Relaxed structures from a DFT study of C on Si's site next to Te on Si's site in Si (Fd-3m)

They can include metastable forms and reference structures, such as a clean host or a free molecule. Learned potentials proposed many of the starting structures, and made any amorphous part.

A periodic cell (CSi254Te), relaxed in DD-r2SCAN (8.5% exact exchange):
256
Lattice="-10.8755 10.8755 10.8755 10.8755 -10.8755 10.8755 10.8755 10.8755 -10.8755" pbc="T T T"
Si 9.614 9.647 -9.534
Si 8.163 10.88 -8.161
Si 9.511 6.803 -6.797
Si 12.178 9.365 -6.646
Si 5.432 5.432 -5.43
Si 10.868 5.436 -5.436
Si 13.637 8.09 -5.371
Si 8.148 8.159 -5.44
Si 5.441 10.876 -5.441
Si 4.068 4.076 -4.067
Si 9.503 4.077 -4.073
Si 6.792 6.796 -4.077
Si 4.081 9.516 -4.078
Si 9.511 9.516 -4.084
Si 6.834 12.24 -4.123
Si 4.081 14.959 -4.081
Si 12.226 6.762 -4.043
Si 5.365 2.706 -2.652
Si 10.869 2.717 -2.717
Si 8.139 5.43 -2.711
Si 13.594 5.415 -2.697
Si 5.432 8.149 -2.713
Si 10.868 8.155 -2.717
Si 2.721 10.877 -2.721
Si 8.154 10.877 -2.725
Si 5.46 13.593 -2.746
Si 9.508 1.357 -1.358
Si 6.77 4.069 -1.35
Si 17.653 4.088 -1.369
Si 4.068 6.786 -1.357
Si 9.503 6.792 -1.358
Si 1.364 9.518 -1.358
Si 6.794 9.513 -1.364
Si 12.227 9.514 -1.356
Si 4.092 12.238 -1.375
Si 1.361 14.961 -1.358
Si 3.947 1.377 -1.261
Si 12.228 4.064 -1.345
Si 14.946 6.794 -1.349
Si 5.428 0.017 -0.013
Si 16.317 0.002 0.002
Si 8.146 2.718 0.001
Si 13.594 2.712 0.007
Si 5.365 5.371 0.013
Si 10.869 5.436 0.002
Si 16.305 5.44 0.005
Si 8.129 8.134 0.002
Si 2.716 8.152 0.002
Si 13.588 8.159 0.004
Si 0.007 10.875 0.007
Si 5.437 10.874 -0.005
Si 10.866 10.871 0.001
Si 2.723 13.593 -0.009
Si 0.001 16.323 0.001
Si 2.702 19.042 -0.013
Si 0.098 0.342 0.099
Si 2.376 2.62 0.099
C 0.926 1.793 0.926
Si 3.947 3.98 1.342
Si 14.955 -1.358 1.357
Si 6.792 1.353 1.366
Si 12.232 1.357 1.362
Si 17.679 1.368 1.351
Si 9.508 4.077 1.362
Si 14.951 4.077 1.365
Si 1.35 6.791 1.351
Si 6.752 6.76 1.354
Si 12.229 6.796 1.362
Si -1.358 9.518 1.365
Si 4.077 9.514 1.357
Si 9.5 9.502 1.357
Si 1.361 12.238 1.362
Si 6.797 12.232 1.354
Si -1.359 14.961 1.362
Si 4.08 14.95 1.352
Si 1.365 17.677 1.366
Si 0.098 2.62 2.377
Si 16.317 -2.716 2.718
Te 2.702 0.016 2.703
Si 8.166 0.002 2.717
Si 13.596 0.002 2.717
Si 5.428 2.732 2.702
Si 10.876 2.728 2.723
Si 16.317 2.717 2.717
Si 2.714 5.431 2.715
Si 8.149 5.44 2.718
Si 13.592 5.44 2.722
Si 0.001 8.152 2.717
Si 5.434 8.152 2.718
Si 10.87 8.157 2.72
Si -2.722 10.877 2.722
Si 2.716 10.873 2.717
Si 8.154 10.873 2.718
Si -0.01 13.593 2.723
Si 5.435 13.59 2.713
Si 2.717 16.303 2.717
Si -0.013 19.042 2.702
Si -1.261 1.377 3.947
Si 1.341 3.98 3.947
Si 14.956 -4.078 4.079
Si 6.833 -1.37 4.089
Si 12.237 -1.355 4.073
Si 17.675 -1.353 4.072
Si 9.519 1.367 4.08
Si 14.955 1.362 4.077
Si -4.067 4.076 4.069
Si 6.791 4.083 4.078
Si 12.232 4.094 4.092
Si -1.358 6.786 4.069
Si 4.071 6.795 4.072
Si 9.511 6.8 4.081
Si -4.079 9.516 4.082
Si 1.356 9.514 4.077
Si 6.797 9.513 4.079
Si 12.232 9.517 4.08
Si -1.376 12.238 4.092
Si 4.073 12.233 4.073
Si 9.517 12.23 4.076
Si 6.8 14.943 4.071
Si -4.082 14.959 4.081
Si 1.352 14.95 4.08
Si 4.088 17.636 4.089
Si 4.229 1.416 4.23
Si 8.177 -2.73 5.449
Si 13.596 -2.712 5.431
Si -0.013 0.017 5.428
Si 10.879 0.006 5.436
Si -2.653 2.706 5.366
Si 2.702 2.732 5.428
Si 8.158 2.726 5.439
Si 13.595 2.724 5.437
Si -5.431 5.432 5.433
Si 0.013 5.371 5.366
Si 5.435 5.446 5.436
Si -2.714 8.149 5.433
Si 2.718 8.152 5.435
Si 8.162 8.162 5.445
Si -5.442 10.876 5.442
Si -0.005 10.874 5.437
Si 5.43 10.874 5.431
Si 2.713 13.59 5.436
Si 8.153 13.59 5.43
Si 5.448 16.292 5.449
Si 5.504 -0.043 5.505
Si 10.877 5.465 5.46
Si -2.746 13.593 5.46
Si 6.798 -4.079 6.798
Si 12.234 -4.068 6.787
Si 4.088 -1.37 6.834
Si 9.526 -1.352 6.8
Si 1.365 1.353 6.793
Si 6.831 1.367 6.832
Si 12.237 1.365 6.798
Si -1.351 4.069 6.771
Si 4.078 4.083 6.792
Si 9.517 4.09 6.803
Si -4.077 6.796 6.793
Si 1.353 6.76 6.753
Si 6.798 6.802 6.799
Si 12.229 6.842 6.835
Si -1.365 9.513 6.794
Si 4.078 9.513 6.797
Si 9.517 9.526 6.809
Si -4.123 12.24 6.835
Si 1.354 12.232 6.798
Si 6.786 12.235 6.787
Si 4.071 14.943 6.8
Si 10.853 -8.135 8.14
Si 13.583 -5.427 8.146
Si 0.001 2.718 8.147
Si -2.712 5.43 8.14
Si 0.001 8.134 8.13
Si -5.44 8.159 8.149
Si 8.145 10.887 8.146
Si 8.154 -5.435 8.154
Si 5.448 -2.73 8.178
Si 10.88 -2.711 8.154
Si 2.717 0.002 8.167
Si 8.178 0 8.179
Si 5.438 2.726 8.159
Si 10.877 2.725 8.158
Si 2.717 5.44 8.15
Si 13.593 5.444 8.155
Si 8.164 5.455 8.164
Si 5.445 8.162 8.162
Si 10.888 8.229 8.223
Si -8.161 10.88 8.163
Si -2.726 10.877 8.155
Si 2.717 10.873 8.154
Si 5.43 13.59 8.154
Si 9.493 -9.492 9.494
Si 12.21 -6.775 9.494
Si 9.506 -4.059 9.507
Si 6.8 -1.352 9.527
Si -1.359 1.357 9.509
Si 4.08 1.367 9.52
Si 9.53 1.365 9.53
Si -4.073 4.077 9.504
Si 1.361 4.077 9.509
Si 6.802 4.09 9.518
Si -6.798 6.803 9.512
Si -1.359 6.792 9.504
Si 4.081 6.8 9.511
Si 9.525 6.824 9.525
Si -4.085 9.516 9.512
Si 1.356 9.502 9.5
Si 6.808 9.526 9.518
Si 4.076 12.23 9.518
Si -9.534 9.647 9.615
Si 8.14 -8.135 10.854
Si 10.853 -5.421 10.854
Si 8.153 -2.711 10.88
Si 5.435 0.006 10.88
Si -2.718 2.717 10.87
Si 2.723 2.728 10.877
Si 8.157 2.725 10.878
Si -5.437 5.436 10.868
Si 0.001 5.436 10.87
Si 5.46 5.465 10.877
Si -2.717 8.155 10.868
Si 2.72 8.157 10.871
Si 8.222 8.229 10.889
Si 0.001 10.871 10.866
Si 9.493 -6.775 12.211
Si 6.786 -4.068 12.235
Si 4.073 -1.355 12.237
Si 1.361 1.357 12.232
Si 6.797 1.365 12.238
Si -1.346 4.064 12.229
Si 4.092 4.094 12.232
Si -4.044 6.762 12.227
Si 1.362 6.796 12.23
Si 6.834 6.842 12.23
Si -6.647 9.365 12.178
Si -1.357 9.514 12.228
Si 8.145 -5.427 13.584
Si 5.43 -2.712 13.596
Si 2.716 0.002 13.597
Si 0.007 2.712 13.595
Si 5.437 2.724 13.596
Si -2.697 5.415 13.595
Si 2.721 5.44 13.593
Si 8.154 5.444 13.593
Si -5.371 8.09 13.637
Si 0.003 8.159 13.589
Si -1.349 6.794 14.947
Si 4.078 -4.078 14.957
Si 4.077 1.362 14.956
Si 1.364 4.077 14.952
Si 2.718 -2.716 16.318
Si 0.001 0.002 16.318
Si 2.716 2.717 16.318
Si 0.004 5.44 16.306
Si 4.071 -1.353 17.675
Si 1.35 1.368 17.679
Si -1.369 4.088 17.653

A periodic cell (CSi254Te, charge +1, net moment 1 μB), relaxed in r2SCAN:
256
Lattice="-10.8885 10.8885 10.8885 10.8885 -10.8885 10.8885 10.8885 10.8885 -10.8885" pbc="T T T"
Si 10.889 10.884 -10.884
Si 9.524 9.525 -9.525
Si 8.166 10.886 -8.161
Si 14.966 6.807 -6.809
Si 6.804 9.527 -6.801
Si 12.239 9.524 -6.807
Si 6.805 14.969 -6.799
Si 8.161 8.162 -5.442
Si 13.602 8.165 -5.449
Si 5.457 10.89 -5.429
Si 10.887 10.887 -5.44
Si 6.8 6.799 -4.088
Si 12.242 6.805 -4.086
Si 4.085 9.53 -4.081
Si 9.523 9.528 -4.081
Si 6.825 12.248 -4.058
Si 4.081 14.974 -4.079
Si 13.6 5.413 -2.753
Si 2.719 5.445 -2.721
Si 8.16 5.441 -2.725
Si 5.444 8.165 -2.724
Si 10.878 8.165 -2.721
Si 2.724 10.893 -2.722
Si 8.199 10.89 -2.682
Si 5.448 13.613 -2.717
Si 4.082 1.361 -1.36
Si 14.966 1.357 -1.359
Si 20.412 1.356 -1.352
Si 1.366 4.087 -1.352
Si 6.8 4.078 -1.367
Si 12.242 4.08 -1.361
Si 17.703 4.064 -1.371
Si 15.013 6.744 -1.422
Si 4.084 6.805 -1.361
Si 9.518 6.806 -1.36
Si 1.364 9.533 -1.359
Si 6.805 9.528 -1.36
Si 4.083 12.254 -1.36
Si 13.539 8.02 -0.147
Si 5.443 0.001 0.001
Si 16.332 -0.001 0
Si 2.726 2.721 0.005
Si 8.161 2.724 -0.004
Si 13.602 2.717 -0.001
Si 19.055 2.713 0.008
Si 0.009 5.443 0.008
Si 5.444 5.442 -0.001
Si 10.878 5.445 -0.001
Si 16.34 5.409 -0.007
Si 2.722 8.166 0
Si 8.161 8.168 0.002
Si 0.004 10.896 -0.001
Si 5.443 10.889 0
Si 2.719 13.626 -0.013
Si 4.084 -1.362 1.361
Si 9.524 -1.359 1.359
Si 14.972 -1.361 1.36
Si 1.367 1.354 1.362
Si 6.804 1.365 1.361
Si 12.239 1.359 1.357
Si 17.691 1.357 1.367
Si -1.342 4.064 1.36
Si 4.085 4.086 1.364
Si 9.523 4.085 1.362
Si 14.969 4.071 1.363
Si 1.364 6.807 1.367
Si 6.805 6.807 1.362
Si 12.233 6.806 1.381
Si -1.349 9.529 1.363
Si 4.083 9.526 1.36
Si 9.518 9.53 1.364
Si 6.804 12.249 1.362
Si 1.363 12.259 1.357
Si -1.364 14.976 1.362
Si 4.08 14.974 1.359
Si 1.356 17.695 1.361
Si 5.444 -2.722 2.721
Si 10.889 -2.718 2.718
Si 16.332 -2.721 2.723
Si 2.725 -0.004 2.725
Si 8.166 0.005 2.72
Si 13.613 0.002 2.719
Si 0.011 2.71 2.728
Si 5.457 2.737 2.724
Si 10.887 2.726 2.721
Si 16.333 2.717 2.73
Si -2.692 5.413 2.732
Si 2.724 5.444 2.727
Si 13.614 5.442 2.718
Si 8.2 5.484 2.724
Si 0.004 8.165 2.73
Si 5.443 8.166 2.723
Si 10.965 8.285 2.728
Si -2.72 10.884 2.718
Si 2.719 10.885 2.719
Si 8.163 10.896 2.73
Si -0.005 13.611 2.721
Si 5.439 13.61 2.718
Si 2.717 16.333 2.72
Si -0.016 19.042 2.724
Si 9.523 -4.074 4.078
Si 14.97 -4.082 4.083
Si 6.803 -1.356 4.079
Si 12.255 -1.36 4.077
Si -1.362 1.36 4.088
Si 4.086 1.371 4.081
Si 9.527 1.365 4.083
Si 14.975 1.359 4.093
Si 1.361 4.083 4.088
Si 6.825 4.108 4.082
Si 12.249 4.087 4.084
Si -1.359 6.805 4.09
Si 4.083 6.806 4.087
Si 14.951 6.806 4.099
Si 9.586 6.867 4.074
Si -4.084 9.547 4.099
Si 1.363 9.524 4.093
Si 6.804 9.528 4.083
Si -1.366 12.25 4.084
Si 4.081 12.243 4.077
Si 9.499 12.271 4.105
Si 1.356 14.972 4.083
Si 6.796 14.975 4.078
Si -1.387 17.673 4.082
Si 8.167 -2.715 5.435
Si 13.614 -2.718 5.443
Si 5.445 0.008 5.44
Si 10.9 0.006 5.433
Si 2.723 2.723 5.448
Si 8.17 2.734 5.443
Si 13.612 2.726 5.445
Si 5.448 5.449 5.447
Si 10.897 5.465 5.436
Si 8.175 8.175 5.439
Si -0.005 10.887 5.445
Si 5.439 10.884 5.443
Si -2.744 13.602 5.436
Si 2.716 13.599 5.433
Si -0.012 16.328 5.443
Si 5.436 16.332 5.435
Si 10.874 -5.42 5.458
Si -2.718 2.721 5.456
Si -5.444 5.445 5.454
Si 0.001 5.44 5.456
Si -2.724 8.165 5.454
Si 2.719 8.153 5.46
Si 8.141 13.624 5.458
Si 12.258 6.867 6.746
Si -4.146 12.24 6.746
Si 9.523 -6.802 6.809
Si 14.967 -6.805 6.805
Si 6.814 -4.093 6.786
Si 12.254 -4.074 6.809
Si 4.081 -1.359 6.793
Si 9.546 -1.362 6.786
Si 1.36 1.361 6.809
Si 6.805 1.367 6.803
Si 12.249 1.365 6.806
Si -1.356 4.077 6.82
Si 4.081 4.087 6.808
Si 9.533 4.098 6.8
Si -4.085 6.806 6.815
Si 1.362 6.784 6.831
Si 6.811 6.81 6.801
Si -6.809 9.53 6.814
Si -1.364 9.528 6.809
Si 4.08 9.525 6.808
Si 9.527 9.532 6.805
Si 1.356 12.249 6.806
Si 6.796 12.244 6.809
Si -1.377 14.966 6.799
Si 4.084 14.952 6.786
Si 5.451 -2.73 8.131
Si 8.197 0.01 8.136
Si 13.608 5.484 8.133
Si -2.762 10.89 8.133
Si 10.874 -8.153 8.191
Si 8.165 -5.444 8.167
Si 10.897 -2.715 8.166
Si 2.726 -0.004 8.164
Si 0.008 2.713 8.188
Si 5.445 2.732 8.168
Si 10.889 2.734 8.162
Si -2.72 5.442 8.172
Si 2.72 5.41 8.206
Si 8.168 5.45 8.164
Si -5.447 8.168 8.171
Si -0.003 8.162 8.171
Si 5.445 8.166 8.165
Si 10.893 8.175 8.157
Si 2.717 10.886 8.166
Si 8.165 10.891 8.168
Si -5.453 13.606 8.157
Si -0.012 13.609 8.162
Si 5.436 13.601 8.166
Si 9.546 -4.093 9.518
Si 6.866 -1.403 9.466
Si 1.344 -1.342 9.528
Si 4.063 1.377 9.528
Si 9.53 1.367 9.528
Si -4.077 4.078 9.533
Si 6.804 4.092 9.528
Si 12.25 4.108 9.507
Si -6.806 6.807 9.527
Si -1.357 6.799 9.533
Si 4.082 6.805 9.529
Si 9.531 6.81 9.521
Si -9.528 9.528 9.529
Si -4.085 9.528 9.527
Si 1.356 9.527 9.529
Si 6.805 9.526 9.528
Si -1.387 12.248 9.507
Si -1.303 1.351 9.59
Si 1.37 4.024 9.59
Si 5.59 0.071 10.742
Si 8.201 -2.73 10.881
Si -2.714 2.717 10.897
Si 8.165 2.732 10.887
Si -5.443 5.442 10.888
Si 0.004 5.435 10.897
Si 5.442 5.449 10.89
Si 10.886 5.449 10.885
Si -8.168 8.166 10.89
Si -2.721 8.165 10.888
Si 2.72 8.167 10.889
Si 8.167 8.166 10.887
Si -0.016 10.89 10.876
Si 0.077 0.006 11.007
Si 2.716 2.645 11.007
Si 6.866 -4.145 12.208
Si -4.084 6.805 12.248
Te 4.056 -1.335 12.276
Si 6.804 1.377 12.269
Si -1.362 4.083 12.254
Si 4.08 4.092 12.253
Si 1.361 6.806 12.251
Si 6.803 6.805 12.25
Si 1.453 1.269 12.538
Si 5.325 2.645 13.616
Si -2.724 5.445 13.613
Si 2.714 5.447 13.618
Si 8.126 5.41 13.612
Si 5.59 -2.869 13.682
Si -0.02 2.741 13.652
C 2.334 0.387 13.998
Si 1.452 -1.072 14.88
Si 3.794 1.269 14.88
Si 6.743 4.024 14.962
Si 1.339 4.111 14.993
Si 2.716 -2.604 16.255
Si 5.325 0.006 16.255
Si 5.435 5.435 16.328
Si -0.02 0.041 16.352
Si 2.68 2.741 16.352
Si 1.339 1.383 17.722
Si 2.714 0.008 19.058

A periodic cell (CSi254Te), relaxed in r2SCAN:
256
Lattice="-10.8885 10.8885 10.8885 10.8885 -10.8885 10.8885 10.8885 10.8885 -10.8885" pbc="T T T"
Si 9.625 9.657 -9.545
Si 8.173 10.893 -8.17
Si 9.522 6.811 -6.805
Si 12.19 9.375 -6.653
Si 5.439 5.439 -5.437
Si 10.881 5.442 -5.443
Si 13.653 8.1 -5.378
Si 8.158 8.168 -5.446
Si 5.448 10.889 -5.447
Si 4.073 4.081 -4.072
Si 9.515 4.082 -4.077
Si 6.8 6.804 -4.081
Si 4.086 9.527 -4.083
Si 9.522 9.527 -4.089
Si 6.842 12.255 -4.127
Si 4.086 14.976 -4.086
Si 12.241 6.771 -4.049
Si 5.372 2.709 -2.656
Si 10.882 2.72 -2.72
Si 8.149 5.437 -2.715
Si 13.61 5.422 -2.7
Si 5.439 8.159 -2.716
Si 10.881 8.165 -2.72
Si 2.725 10.89 -2.724
Si 8.164 10.89 -2.728
Si 5.466 13.609 -2.749
Si 9.52 1.359 -1.36
Si 6.778 4.074 -1.352
Si 17.673 4.093 -1.371
Si 4.073 6.794 -1.359
Si 9.515 6.8 -1.36
Si 14.964 6.802 -1.35
Si 1.366 9.53 -1.359
Si 6.802 9.524 -1.366
Si 12.242 9.525 -1.358
Si 4.096 12.252 -1.377
Si 1.363 14.979 -1.36
Si 3.953 1.378 -1.263
Si 12.243 4.069 -1.347
Si 5.435 0.016 -0.013
Si 16.336 0.002 0.002
Si 8.156 2.721 0.001
Si 13.61 2.715 0.007
Si 5.372 5.378 0.013
Si 10.882 5.443 0.002
Si 16.324 5.447 0.005
Si 8.139 8.144 0.002
Si 2.72 8.162 0.002
Si 13.604 8.168 0.004
Si 0.007 10.888 0.007
Si 5.443 10.887 -0.004
Si 10.879 10.884 0.001
Si 2.726 13.61 -0.009
Si 0.001 16.342 0.001
Si 2.705 19.064 -0.013
Si 0.097 0.339 0.098
Si 2.382 2.624 0.098
C 0.926 1.795 0.927
Si 3.953 3.985 1.344
Si 14.973 -1.36 1.359
Si 6.8 1.355 1.367
Si 12.246 1.359 1.364
Si 17.699 1.37 1.353
Si 9.52 4.082 1.363
Si 14.969 4.081 1.367
Si 1.352 6.799 1.353
Si 6.761 6.768 1.356
Si 12.244 6.805 1.364
Si -1.36 9.53 1.367
Si 4.082 9.526 1.359
Si 9.511 9.514 1.359
Si 6.805 12.247 1.356
Si 1.363 12.252 1.364
Si -1.361 14.979 1.363
Si 4.085 14.968 1.354
Si 1.367 17.698 1.367
Si 0.097 2.624 2.383
Si 16.336 -2.719 2.722
Te 2.698 0.023 2.699
Si 8.176 0.002 2.721
Si 13.612 0.002 2.72
Si 5.435 2.735 2.706
Si 10.889 2.731 2.727
Si 16.336 2.721 2.72
Si 2.717 5.437 2.718
Si 8.159 5.446 2.721
Si 13.609 5.447 2.725
Si 0.001 8.162 2.72
Si 5.44 8.162 2.722
Si 10.883 8.167 2.724
Si -2.725 10.89 2.725
Si 2.719 10.887 2.72
Si 8.163 10.885 2.721
Si -0.01 13.61 2.727
Si 5.442 13.607 2.717
Si 2.72 16.323 2.721
Si -0.014 19.064 2.706
Si -1.263 1.378 3.954
Si 1.343 3.985 3.954
Si 14.974 -4.083 4.084
Si 6.841 -1.371 4.094
Si 12.251 -1.356 4.079
Si 17.696 -1.354 4.076
Si 9.53 1.368 4.085
Si 14.973 1.364 4.082
Si -4.072 4.081 4.074
Si 6.799 4.088 4.083
Si 12.246 4.099 4.097
Si -1.36 6.794 4.074
Si 4.076 6.803 4.076
Si 9.522 6.808 4.086
Si -4.084 9.527 4.086
Si 1.358 9.526 4.082
Si 6.805 9.524 4.084
Si 12.246 9.528 4.085
Si 4.078 12.247 4.079
Si 9.529 12.244 4.081
Si -1.377 12.252 4.097
Si -4.087 14.977 4.086
Si 1.354 14.968 4.085
Si 6.808 14.961 4.076
Si 4.093 17.657 4.094
Si 4.235 1.42 4.236
Si 13.612 -2.715 5.438
Si -0.014 0.016 5.436
Si 10.892 0.006 5.442
Si -2.657 2.709 5.373
Si 2.705 2.735 5.436
Si 8.168 2.729 5.446
Si 13.611 2.727 5.444
Si -5.437 5.439 5.439
Si 0.012 5.378 5.373
Si 5.442 5.452 5.442
Si -2.717 8.159 5.439
Si 2.721 8.162 5.441
Si -5.448 10.889 5.449
Si -0.005 10.887 5.444
Si 5.437 10.887 5.438
Si 2.716 13.607 5.442
Si 8.163 13.606 5.437
Si 8.187 -2.733 5.455
Si 5.51 -0.043 5.511
Si 10.89 5.471 5.467
Si 8.171 8.171 5.452
Si -2.749 13.609 5.467
Si 5.454 16.311 5.455
Si 6.806 -4.084 6.806
Si 12.249 -4.073 6.795
Si 4.093 -1.371 6.842
Si 9.537 -1.354 6.809
Si 1.367 1.355 6.801
Si 6.839 1.369 6.84
Si 12.252 1.366 6.806
Si -1.353 4.074 6.779
Si 4.083 4.088 6.8
Si 9.528 4.095 6.811
Si -4.082 6.804 6.801
Si 1.355 6.768 6.761
Si 6.806 6.81 6.807
Si 12.244 6.849 6.843
Si -1.367 9.524 6.802
Si 4.083 9.524 6.805
Si 9.529 9.537 6.817
Si 1.355 12.247 6.806
Si 6.795 12.25 6.795
Si -4.128 12.255 6.843
Si 4.076 14.961 6.809
Si 10.866 -8.145 8.149
Si -2.715 5.437 8.15
Si 0.001 8.144 8.14
Si 8.163 -5.442 8.164
Si 13.6 -5.434 8.156
Si 5.454 -2.733 8.188
Si 10.893 -2.715 8.164
Si 2.72 0.002 8.176
Si 8.188 0 8.188
Si 0.001 2.721 8.157
Si 5.445 2.729 8.169
Si 10.89 2.728 8.168
Si 2.72 5.446 8.16
Si 8.173 5.461 8.174
Si 13.609 5.451 8.164
Si -5.447 8.168 8.159
Si 5.451 8.171 8.172
Si 10.901 8.238 8.232
Si -8.171 10.893 8.173
Si -2.729 10.89 8.164
Si 2.72 10.885 8.164
Si 8.155 10.899 8.156
Si 5.436 13.606 8.164
Si 9.505 -9.502 9.506
Si 12.223 -6.783 9.506
Si 9.517 -4.063 9.518
Si 6.808 -1.354 9.538
Si -1.361 1.359 9.52
Si 4.085 1.368 9.531
Si 9.541 1.367 9.541
Si -4.078 4.082 9.516
Si 1.363 4.082 9.52
Si 6.81 4.095 9.529
Si -6.806 6.811 9.523
Si -1.36 6.8 9.516
Si 4.086 6.808 9.523
Si 9.536 6.832 9.537
Si -4.089 9.527 9.523
Si 1.358 9.514 9.512
Si 6.816 9.537 9.53
Si 4.08 12.244 9.529
Si -9.545 9.657 9.626
Si 8.149 -8.145 10.867
Si 10.866 -5.427 10.867
Si 8.163 -2.715 10.894
Si 5.442 0.006 10.893
Si -2.721 2.72 10.883
Si 2.726 2.731 10.89
Si 8.167 2.728 10.891
Si -5.444 5.442 10.881
Si 0.001 5.443 10.883
Si 5.466 5.471 10.89
Si -2.721 8.165 10.881
Si 2.723 8.167 10.884
Si 8.232 8.238 10.901
Si 0.001 10.884 10.879
Si 9.505 -6.783 12.224
Si 6.795 -4.073 12.249
Si 1.363 1.359 12.247
Si -1.348 4.069 12.244
Si 4.096 4.099 12.247
Si -4.05 6.771 12.242
Si 1.363 6.805 12.244
Si 6.842 6.849 12.244
Si -6.654 9.375 12.191
Si -1.358 9.525 12.243
Si 4.078 -1.356 12.252
Si 6.805 1.366 12.253
Si 8.155 -5.434 13.6
Si 5.437 -2.715 13.612
Si 2.719 0.002 13.613
Si 0.007 2.715 13.611
Si 5.443 2.727 13.612
Si -2.701 5.422 13.611
Si 2.725 5.447 13.609
Si 8.164 5.451 13.61
Si 0.003 8.168 13.605
Si -5.379 8.1 13.653
Si 4.083 -4.083 14.975
Si 4.082 1.364 14.973
Si 1.366 4.081 14.97
Si -1.351 6.802 14.965
Si 2.721 -2.719 16.337
Si 0.001 0.002 16.337
Si 2.72 2.721 16.337
Si 0.004 5.447 16.325
Si 4.076 -1.354 17.696
Si 1.352 1.37 17.7
Si -1.371 4.093 17.674
